First-principles data

AFQMC gives cubic GaP a bulk modulus of 96 GPa. Measurements on it find a bulk modulus of 88.7 GPa (zincblende). MS-B86bl predicts that cubic ScNbCr4 (F-43m) has a formation energy of 0.1 eV/atom. MACE-MPA-0 (machine-learned potential) predicts that tetragonal VTa3 (P4/mmm) has a volume of 17 Å³/atom. HSE gives tetragonal HfAu2Cu (P4/mmm) a volume of 17 Å³/atom.